1. EuCo5P3 in Cmcm: DFT (PBE) net magnetic moment 0.00 μB per atom
2. Eu₂F₃I in P3̄m1: r2SCAN+rVV10 net magnetic moment 2.33 μB per atom
3. CrHO₄V in Pm: r2SCAN+U net magnetic moment 0.57 μB per atom
4. Na6Mn5Te8 in Cm: r2SCAN meta-GGA (remark: the magnetic order is undecided) net magnetic moment 0.26 μB per atom
5. BeFe₂Mn₄Si₂ in Amm2: DFT (PBE) net magnetic moment 0.97 μB per atom
6. C14 Laves phase Re₂Sc: DFT (PBE) net magnetic moment 0.00 μB per atom
7. Be₃OsV₂ in P6₃/mmc: r2SCAN meta-GGA net magnetic moment 0.00 μB per atom
8. CdF₁₀Hg₄Pb₂ in I4/mmm: r2SCAN meta-GGA net magnetic moment 0.00 μB per atom
9. Cl₆Cs₂CuPb in Fm3̄m: r2SCAN+rVV10 net magnetic moment 0.00 μB per atom
10. Na2CuFeO4 in I-4: r2SCAN+U net magnetic moment 0.00 μB per atom
11. Co2Se3S15 in R3: DFT (PBE) net magnetic moment 0.00 μB per atom
12. LaCuTe in Pnma: r2SCAN meta-GGA net magnetic moment 0.00 μB per atom